DFT results

N_i^× in trigonal SrGe2 (Sr-rich limit, 27-atom supercell) was studied in r2SCAN meta-GGA (remark: doubtful: it includes the strain energy of another functional's geometry), where its formation energy equals 0.57 eV. Within GGA-PBEsol, the B1 HfN (0 0 1) surface (11.2 Å thick layer) is found to have a density of states within about 0.2 eV of the Fermi level of 0.320 states/eV per atom. The (0001) facet of akimotoite (MgSiO3) (18.3 Å thick layer) was studied in GGA-PBE, where its surface energy equals 0.98 J/m2. the tetragonal RhNiAs (1 0 0) surface (P4/nmm, No. 129) (8.9 Å thick layer) was studied in GGA-PBEsol, where its density of states within about 0.2 eV of the Fermi level equals 0.535 states/eV per atom.